Crystal  Space group  Case  Theory  Remark  Result  experiment
beta-gallium oxide  C2/m, monoclinic  +2% uniaxial strain along [010], other dimensions held  WC  -  energy relative to the unstrained cell 4.138 meV/atom; uniaxial stress, positive in tension 5.964 GPa  -
Nb-Ag-Pd compound Nb4AgPd  Cmmm, orthorhombic  -  r²SCAN  -  calculated band gap 0.00 eV  -
B1 tantalum carbide  -  -0.5% biaxial strain in the (110) plane  r²SCAN  -  density 14.52 g/cm³; mean distance to the nearest neighbour 2.220 Å; shortest distance from Ta to its first shell of neighbours 2.220 Å; longest distance from Ta to its first shell of neighbours 2.230 Å; strain normal to the (110) plane 0.354 %  unstrained TaC (NaCl type, Fm-3m): density = 14.53 g/cm³ (theoretical (from lattice))
Sc2SiGeO7  Cm, monoclinic  -  HSE06  -  calculated band gap 6.47 eV  -
W2NbSi6 (tungsten niobium silicide)  Fmmm, orthorhombic  -  r²SCAN  -  phonon-limited resistivity at 300 K 17.5 μΩ cm  -
Ge2Bi2Se5  R3m, rhombohedral  -  rVV10  without LO-TO splitting  highest zone-center phonon 196 cm⁻¹  -
V-Pd compound V5Pd  Cmmm, orthorhombic  -  MS-B86bl  -  volume 13.5 Å³ per atom  -
GaTeH  P1, triclinic  -  PET-OMat-S+D3(BJ) (machine-learned potential)  -  highest zone-centre vibration of the computed cell 4124 cm⁻¹  -
SnSi7  Cm  -  PET-OMat-S (machine-learned potential)  -  lowest optical phonon at the zone centre (negative if imaginary) 70.14 cm⁻¹  -
BaAgO2  P4/mmm  -  WC  -  volume 16.5 Å³ per atom  -
MgCdHg2Se4  I-42m  +0.8% uniaxial strain along [100]  HSE06  -  calculated smallest direct gap 1.068 eV; energy relative to the unstrained cell 0.156 meV/atom; uniaxial stress, positive in tension 0.219 GPa  -
Ge3N4  P31c  +2.4% uniaxial strain along [11-20], other dimensions held  r2SCAN+D3(BJ)  -  calculated smallest direct gap 2.556 eV  -
Th4N4Cl3F  Cm, monoclinic  -  r2SCAN+SOC  -  hole mass (harmonic mean over directions) 1.042 m_e  -
cobalt monosilicide  Immm, orthorhombic  +2.25% shear strain between [010] and [001]  HISS  -  calculated band gap 0.00 eV  -
InYO2 (indium yttrium oxide)  P63/mmc, hexagonal  -  SCAN  -  formation energy -1.87 eV per atom  -
AlBN2  P-4m2  +0.75% shear strain between [100] and [001]  HSE06  -  calculated smallest direct gap 4.447 eV  -